First-principles data

Q: What does B3LYP-D4/C-PCM give for the second intermediate in the aqueous cleavage of the Si-C bond of SiF3-CH2NH2 (a cluster model of a low-k film, as made or after a plasma) by HF2⁻ (3 further explicit waters, etchant at 1 mol/L, associative path; at this point: adduct)?
A: The Si–C distance to the leaving group is 1.951 Å.

Task: estimate the HSE06 result for Ga on In's site next to Mg on In's site in bixbyite In2O3 in Ia-3 (charge 0, spin 1/2, on the In site with 6 O at a mean 2.18 Å and the In site with 6 O at a mean 2.19 Å, about C1 symmetry, nucleus: In with 5 O at 2.11 to 2.20 Å, 2.57 Å from the atom with the most spin) (remark: a lower, rearranged state exists; the isotropic part lacks core polarization).
Answer: Fermi contact hyperfine parameter a of ¹¹⁵In -197 MHz and ¹¹⁵In dipolar hyperfine coupling T (A∥ = A_iso + 2T) 1.53 MHz